DFT results

At the LAK on r2SCAN geometries level, an O atom (bonded to 3 In; 3.56 Å from the defect) at interstitial H (charge +1; as a hydroxyl; nearest metals Zn at 2.4 Å, Zn at 2.4 Å, Ga at 2.7 Å, In at 2.9 Å and Zn at 3.4 Å) in a-InGaZnO4 (low density, 4.75 g/cc) (remark: such values missed their lab check; a learned potential made the glass) shows a quadrupole coupling C_Q of ¹⁷O of 4.32 MHz.